DFT results

- O3 Sb1 Sm3 in C2/m: r2SCAN stiffness coefficient c46 2.0 GPa
- C14H10O6U in C2/m: r2SCAN+rVV10 stiffness coefficient c46 6.0 GPa